Calculated properties

3C-silicon carbide, point defect W_Si, +1 charge state with 1 unpaired e⁻ by HSE06 hybrid DFT (remark: from a small supercell, whose images affect the defect strongly; the force constants are rough) => W self-force constant along the softest principal axis 26.9 eV/Å², on-site force constant of W along the intermediate principal axis 26.9 eV/Å², on-site IFC of W (stiffest axis) 41.2 eV/Å²
rutile germania, point defect W_Ge, +1 charge state with 1 unpaired e⁻ by r2SCAN meta-GGA => W self-force constant along the softest principal axis 32.4 eV/Å², on-site force constant of W along the intermediate principal axis 35.0 eV/Å², on-site IFC of W (stiffest axis) 54.3 eV/Å²